Simulation summary

compound	symmetry	case	theory	remark	result
ordered In0.2Al0.8P0.2As0.8 (010) surface	Cm	film thickness 6.1 Å	HSE	-	γ_surf 0.8 J m⁻²
TiAu2Zn2	Cmcm	(001) surface, 8.6 Å film	vdW-DF-cx	-	electronic density of states near the Fermi level (within about 0.2 eV) 0.643 states/eV per atom
Ta4W3Mo4	C2/m	-	EAM (force field)	without LO-TO splitting	ω_max(Γ) 242 cm-1
Pd3PtP2Te6	P-3m1	-	MACE-MPA-0 (machine-learned potential)	-	G_VRH 17.87 GPa; isotropic Young's modulus in the Voigt–Reuss–Hill (VRH) scheme 47.00 GPa; single-crystal elastic constant C11 94.88 GPa; single-crystal elastic constant C12 55.69 GPa; single-crystal elastic constant C13 24.44 GPa; single-crystal elastic constant C33 39.48 GPa
WNiSi	-	(001) slab, thickness t ≈ 10 Å (ordered-cell indices), Co substitution at the outermost W sites	HSE	-	electronic density of states near the Fermi level (within about 0.2 eV) 0.316 states/eV per atom; spin polarisation near the Fermi level -9.40 %; largest on-site spin moment 1.839 μ_B
Sc2Pd4ZnIn	R-3m	-	PBEsol+DMFT	-	largest long-lived d-shell local moment in the paramagnetic state 0.007 μ_B; max. d-shell μ_inst 0.676 μ_B
HfZr12Al3	P4/mmm	neutral Zr-site vacancy (site 1 of 5), 32-atom supercell, elemental reference states	rMS-RPBEl	doubtful: it includes the strain energy of another functional's geometry	formation enthalpy 2.5 eV
Cd2Zn5S7	R3m	I at the S position (site 5 of 7), 1 in every 21 substituted	MACE-MPA-0 (machine-learned potential)	-	substitution energy 0.9 eV
LiTl2GaF6 (11-20) surface	P-3m1	film thickness 11.7 Å	HSE	-	γ_surf 0.1 J m⁻²
ordered Hf0.5Ti0.5S0.25Se1.75	P3m1	-	rVV10	-	electronic density of states near the Fermi level (within about 0.4 eV) 0.294 states/eV per atom
Hf4MnFe3 (110) surface	P4/mmm	film thickness 11.0 Å	DFT-LDA	-	calculated energy gap 0.0 eV
Pt4Ni3Sn	I4/mmm	-	SevenNet-0 (machine-learned potential)	-	bulk modulus 199 GPa
TiSn3S7Te	P3m1	Cl at the S position (site 2 of 7), 1 in every 21 substituted	HSE06+D3(BJ)	-	substitution energy 0.2 eV
ordered CuAlSeTe0.5S0.5	P1	-	GGA-PBEsol	-	V/N 22 Å³ per atom
Ag2AsSe3	Imm2	(010) surface, 18.0 Å film	SG4	doubtful: it includes the strain energy of another functional's geometry	γ_surf 0.2 J m⁻²
InSnSb (11-20) surface	P3m1	film thickness 10.7 Å	DFT-LDA	-	electronic density of states near the Fermi level (within about 0.2 eV) 0.441 states/eV per atom